InGaZnO4 in the amorphous state, 24 In atoms, pristine structure from quench run 5
functional: r²SCAN with semicore states
remark: such values missed their lab check, which had only other elements; a learned potential made the glass
all-site mean magnitude of C_Q (e²qQ/h) for ¹¹⁵In: 201 MHz
mean absolute ¹¹⁵In quadrupolar coupling constant C_Q over the 12 sites coordinated by 5 O atoms: 194 MHz
mean absolute ¹¹⁵In quadrupolar coupling constant C_Q over the 11 sites coordinated by 6 O atoms: 204 MHz

hexagonal La2O3 (P-3m1), Ge on La's site next to N on O's site, charge +2, at a 4-fold site of O, C1 symmetry, local vibrational mode: the 3rd highest of 3 found about its light atoms
functional: PBEsol at r²SCAN's lattice
remark: its lab check passed, but had no case like this; further local modes may be missing
harmonic wavenumber: 619 cm-1

atomic O on the Si-terminated NiSi2(111) surface, 2.0 O atoms/nm², most stable site
functional: rev-vdW-DF2
O height above the topmost atoms of the clean surface: 1.15 Å
minimum O–Si interatomic distance: 1.61 Å
AIM atomic charge q_O: -1.31 e

gaseous AlMe2(OEt), name: ethoxodimethylaluminium
functional: ωB97M-V//ωB97X-D3(BJ)
remark: the ion is at best metastable
root-mean-square orbital radius r_rms of the excess electron (relaxed anion): 2.6 Å